Calculated properties

Formula	Space group	System	Functional	Remark	Specific surface energy [J/m²]
orthorhombic SrMg5In2	#71	(010) face, 4.3 Å thick layer	r2SCAN	-	0.68
tetragonal Nb2W	#139	(001) face, 4.9 Å thick layer	LDA	doubtful: it includes the strain energy of another functional's geometry	2.78